DFT results

| formula | space group | case | method | remark | vacuum work function [eV] |
|---|---|---|---|---|---|
| hafnium(IV) selenide | - | neutral Vac<sub>Hf</sub> center in a sheet, 36-atom supercell | DFT (LDA) | - | 6.3 |
| InAlN<sub>2</sub>(10-10) slab | R-3m, no. 166 | film thickness 5.4 Å | rev-vdW-DF2 | doubtful | 4.5 |